Q: What does RPBE//r2SCAN+rVV10 give for the reaction Hf* + 4 Cl* + 3 CH4(g) → Hf vacancy + HfCl(CH3)3(g) + 3 HCl(g) at a top Hf atom (originally bonded to 4 O and 3 Cl) on chlorinated monoclinic HfO2(-111), with 9.2 Cl per nm² (1.31 nm² cell) (remark: r2SCAN+rVV10 missed its lab check on which materials etch; includes the strain of a crowded layer; may include a rearrangement of the surface)?
A: The ΔE_rxn per atom removed (overall reaction) is 3.92 eV.

Q: What does ωB97X-D3(BJ) give for gaseous SnMe(OH)⁺ (doublet, cation of: hydroxo(methyl)tin)?
A: The energy of zero-point vibrations is 1.307 eV, the min. harmonic vib. freq. is 21 1/cm and the highest harmonic vibrational frequency is 3862 1/cm.

Task: estimate the transition-state theory on rev-vdW-DF2//r2SCAN+rVV10 result for the etch step (*Si)3Si(CH3) + HCl(g) → (*Si)2SiCl(CH3) + *SiH (HCl breaking the Si-Si back bond) on CH₃-functionalized silicon (111) with a single Si-CH₃ bond at each outermost atom (cell area 1.15 nm²) (remark: r2SCAN+rVV10 missed its lab check on barriers).
Answer: common logarithm of the rate in s⁻¹ per empty site for crossing the barrier from the gas at 1 Torr and 25 °C -29.8, common logarithm of the rate in s⁻¹ per empty site for crossing the barrier from the gas at 1 Torr and 250 °C -16.0, common logarithm of the rate in s⁻¹ per empty site for crossing the barrier from the gas at 1 Torr and 600 °C -8.5 and base-10 logarithm of the first-order rate constant in s⁻¹ for reaction of the adsorbed reactant at 25 °C -22.9

Task: estimate the optB88-vdW//rev-vdW-DF2 result for the reaction Sc(Cp)* → Sc(cyclo[CCHCHCHCH])* + H* on Al/Sc-terminated Al3Sc(111) (remark: this method puts whole depositions too far uphill).
Answer: surface reaction energy ΔE, each adsorbate in its own cell 0.14 eV

Q: What does RPBE give for substitutional Zr on the Ni sublattice at the Σ9 (221)/[11̄0] STGB in CsCl-type NiAl (area per solute atom of 0.74 nm²) (remark: not checked against measurements; a lower, rearranged form isn't counted)?
A: The energy of the solute at its most stable segregation site minus that on a substitutional site in bulk NiAl is -1.40 eV.

Task: estimate the ωB97M-V//r2SCAN+rVV10 result for the reaction [CH3O3S]* + Ru(EtCp)2 → EtCp* + [CH3O3S]Ru(EtCp) (Ru(EtCp)2 = bis(ethylcyclopentadienyl)ruthenium) at a full inhibitor layer of methanesulfonic acid (bound by MeSO3H + NH2* → CH3SO3* + NH3; 3.4 per nm²), less one molecule per cell, on amorphous Si₃N₄ with 4.3 NH₂ and 4.3 NH per 100 Å² of surface (surface cell area 1.16 nm²) (remark: not checked against measurements; from a constrained structure, not a true saddle; its edge-sharing tetrahedra may be unusually reactive; one patch of a glass that a learned potential made; the slab has a lower form).
Answer: ΔE‡ relative to the separated reactants 4.48 eV and activation barrier relative to the adsorbed state 5.51 eV

Task: estimate the r2SCAN meta-GGA result for a free-standing (110) slab, 3 nm thick, of Ir [Fm3̄m] (22-layer slab at 300 K, current in the [11̄0] direction, from site projections within atomic spheres).
Answer: ballistic conductance projected onto layer 7 from the top, normalized to the total 4.4 %, ballistic conductance projected onto layer 8 from the top, normalized to the total 4.4 %, ballistic conductance projected onto layer 9 from the top, normalized to the total 4.3 %, ballistic conductance projected onto layer 10 from the top, normalized to the total 4.4 % and ballistic conductance projected onto layer 11 from the top, normalized to the total 4.4 %

Task: estimate the PBEsol (partly with r2SCAN force constants) + T-matrix and Boltzmann transport result for Cr on Si's site in 3C-SiC [F-43m] (neutral, 2 unpaired electrons, 1e20 defects/cm³) (remark: the same calculation in r2SCAN missed its lab check; leaves out scattering by the defect's spin or reorientation; may not be converged in the phonon mesh; from a small supercell, whose images affect the defect strongly).
Answer: 200 K lattice thermal conductivity 411 W m⁻¹ K⁻¹, 400 K lattice thermal conductivity 196 W m⁻¹ K⁻¹ and 600 K lattice thermal conductivity 134 W m⁻¹ K⁻¹

Task: estimate the r2SCAN-D4/SMD//B3LYP-D4 result for the aqueous cleavage of the Si-Cl bond of SiH(SiH3)2-Cl (a cluster model of silicon after a halogen's etch) by water (3 further explicit waters, in pure water, associative path) (remark: this method missed its lab check).
Answer: Gibbs energy change ΔG for forming the prereaction complex from the separated reactants at 25 °C 22.3 kJ/mol, Gibbs energy of the addition intermediate at 25 °C measured from the isolated reactants 18.5 kJ/mol, ΔG‡ of the second TS (Si–Cl scission with H transfer, 25 °C) measured from the separated reactants 17.4 kJ/mol and Gibbs free energy of the product complex relative to the separated reactants at 25 °C -1.0 kJ/mol

Q: What does r2SCAN meta-GGA give for a Ga atom (bonded to 5 O; 3.33 Å from the defect) at an O vacancy holding two H (charge +2; as one H on metal and a hydroxyl; the missing O was bonded to 3 Ga; nearest metals Ga at 1.8 Å, Ga at 1.8 Å, Ga at 2.6 Å, Ga at 3.1 Å and Ga at 3.5 Å) in glassy Ga₂O₃ (remark: such values missed their lab check; a learned potential made the glass)?
A: The ⁷¹Ga NMR quadrupolar coupling parameter C_Q is -20.1 MHz and the electric field gradient asymmetry parameter is 0.34.

Q: What does HSE06 on r2SCAN geometries give for a Ga atom (bonded to 4 O; 3.69 Å from the defect) at an O vacancy (charge 0; the missing O was bonded to 3 In and 1 Ga; nearest metals In at 1.5 Å, In at 2.1 Å, Ga at 2.5 Å, In at 2.8 Å and Ga at 3.5 Å) in glassy InGaZnO₄ (remark: such values missed their lab check; a learned potential made the glass)?
A: The ⁷¹Ga NMR quadrupolar coupling parameter C_Q is -13.0 MHz.

Task: estimate the PBE0-D3(BJ)/SMD//B3LYP-D4 result for aqueous-phase oxidative attack of H₂O₂ on the Ge–Ge bond of a Ge(GeH₃)₂(OH)-GeH₃ cluster representing germanium (concerted oxidation with 3 additional explicit waters, etchant concentration 1 mol L⁻¹) (remark: this method missed its lab check; B3LYP-D4 and ωB97M-V disagree, so the saddle may be misplaced; ωB97M-V's barriers for Ge and SiGe are far above those from measured etch rates).
Answer: largest free energy barrier at 25 °C measured from the reactants or any preceding minimum 134.1 kJ/mol and log10(k_Eyring/s⁻¹) per bond at 25 °C with 1 mol/L etchant -10.7